[HSE06] monoclinic magnesium tin nitride in Cm, monoclinic: average distance from Sn to its 4 nearest neighbors = 2.071 Å
[HSE06] monoclinic Mg2SnSiN4 in Pm, monoclinic, 2/2 superlattice: average distance from Sn to its 4 nearest neighbors = 2.036 Å, average distance from Si to its 4 nearest neighbors = 1.808 Å